| Crystal | Symmetry | Theory | Average of the 10 shortest interatomic distances from the Ba site [angstrom] |
|---|---|---|---|
| BaO₄ | P2/m, #10 | r²SCAN+D3(BJ) | 2.807 |